* clean Cu(111), reaction BuSH → SBu* + H* (by S-H scission; BuSH = butanethiol), 0.88 nm² surface unit cell: RPBE//r2SCAN+rVV10 (remark: not checked against measurements) reaction energy with the products still adsorbed and the surface annealed, referenced to the separated reactants -0.15 eV
* H/Ge(001)-(2×1), reaction H* + H* → H2(g) (recombinative desorption; both atoms leave one Ge atom) with both atoms from the first of two neighbouring top atoms that aren't dimerised (GeH-H and SnH-H), surface cell area 2.56 nm²: r2SCAN+rVV10 (remark: not checked against measurements) net reaction energy to the desorbed, separated products 0.68 eV, reaction energy, final state = products on the surface before desorption 0.90 eV
* the reaction CH3CHCH* → CH3CCH* + H* on N-terminated ε-TaN(10-11): optB88-vdW//rev-vdW-DF2 (remark: not checked against measurements) reaction energy at infinite separation of the adsorbed species -0.88 eV
* reaction cyclo[C(CH2CH3)CH2CHCHCHCH]* → PhEt* + H* on Mo(111), PhEt: ethylbenzene: r2SCAN+rVV10//rev-vdW-DF2 (remark: not checked against measurements) reaction energy at infinite separation of the adsorbed species -0.67 eV